Simulation summary

r2SCAN run on TaNi7 (space group P-6m2) finished: lowest optical-branch frequency at the BZ center (negative for an imaginary mode) = 106.6 cm⁻¹